First-principles data

BaZnPb6 in P4/mmm, tetragonal | DFT (PBEsol) | single-crystal elastic constant C33: 66.16 GPa | single-crystal elastic constant C44: 1.82 GPa | Poisson's ratio (Voigt–Reuss–Hill average): 0.433